C15 ZrMo2: theory against experiment

Band gap
- calculated, PW91: 0.00 eV
- calculated, PBE+rVV10L: 0.00 eV
- calculated, vdW-DF-C09: 0.00 eV
- calculated, WC+SOC: 0.00 eV
- calculated, AM05: 0.00 eV
- calculated, PBEsol: 0.00 eV
- calculated, RPBE: 0.00 eV
- calculated, WC: 0.00 eV
- calculated, optB86b-vdW: 0.00 eV
- calculated, r²SCAN: 0.00 eV
- calculated, PBE: 0.00 eV
- calculated, LDA: 0.00 eV
- calculated, LDA (VWN): 0.00 eV
- calculated, r2SCAN+rVV10: 0.00 eV
- experiment: 0 eV (Laves, a metal, no gap)